Simulation summary

trigonal SiGe (#156) by PET-OMAD-S (machine-learned potential) -> lowest Γ-point phonon frequency excluding acoustic modes (imaginary reported as negative) 66.22 cm⁻¹
tetragonal LaNi2ZnSi (#107) by DFT (PBE) -> mass density 6.781 g/cc, average nearest-neighbor distance ⟨d_NN⟩ 2.491 Å, unit cell dimension a 4.213 Å, lattice parameter c 9.648 Å, Zn-site bond length averaged over the 5 nearest neighbours 2.490 Å